DFT-r2SCAN run on NiAl (space group Pm-3m), [100] tensile test at a constant confining pressure of 8 GPa, other stresses relaxed, stress and strain measured from the hydrostatically compressed state (remark: not checked against measurements; approximate; only a few wavevectors were tested) finished: true stress at the onset of the first instability (elastic) = 34.4 GPa, tensile engineering strain at first instability = 37.5 %
DFT-r2SCAN run on CoSi2 (space group Fm-3m), fluorite phase, (001)[110] shear deformation with the remaining strain components free to relax (remark: not checked against measurements; approximate; only a few wavevectors were tested) finished: σ_true at first loss of stability (by phonon softening) = 9.76 GPa, engineering shear strain at the onset of instability = 11.1 %
DFT-r2SCAN run on TiN (space group Fm-3m), [1-10] shear on (110) at fixed hydrostatic p = 4 GPa, other σ_ij relaxed, σ and ε taken with respect to the unsheared state at p (remark: not checked against measurements; approximate; only a few wavevectors were tested) finished: σ_true at first loss of stability (by phonon softening) = 28.3 GPa, engineering shear strain at the onset of instability = 12.9 %
DFT-r2SCAN run on ZnO (space group P63mc), WZ, (10-10)[0001] shear loading, other σ_ij = 0 (remark: not checked against measurements; approximate; only a few wavevectors were tested) finished: true stress at the onset of the first instability (elastic) = 11.0 GPa, engineering shear strain at the onset of instability = 29.9 %